First-principles data

r2SCAN molecular dynamics predicts that the recoil ejection of F from the surface of initially clean Mo(110) surface with F at a coverage of 3.6 × 10¹⁴ cm⁻² (5.69 eV F recoil perpendicular to and away from the surface, outermost site, 3 F–Mo surface bonds, cell area 0.84 nm², 0 K, one run) (remark: the fragment may still share charge with the slab where its flight was stopped) has a greatest force pulling the F back of 2.60 eV/Å, a rise of the F at the greatest force of 0.80 Å, an angle of its flight from the normal (as the F comes clear) of 7 degrees, a kinetic energy of its lateral motion (as the F comes clear) of 0.02 eV, a kinetic energy of the slab (as the F comes clear) of 0.09 eV and a largest displacement in the slab (as the F comes clear) of 0.14 Å. r2SCAN molecular dynamics gives the recoil ejection of F from the surface of Si(111), with one Cl on each top Si atom, then modified (Cl replaced by F: 7.8 per nm²) (kick along the outward normal to the F atom, which has 1 F-Si bond to the surface and is outermost, 1.15 nm² cell at 0 K, one trajectory after a recoil of 6.741 eV) a greatest force pulling the F back of 4.35 eV/Å, a rise of the F at the greatest force of 0.45 Å, an angle of its flight from the normal (as the F comes clear) of 0 degrees, a kinetic energy of its lateral motion (as the F comes clear) of 0.00 eV, a kinetic energy of the slab (as the F comes clear) of 0.27 eV and a largest displacement in the slab (as the F comes clear) of 0.56 Å.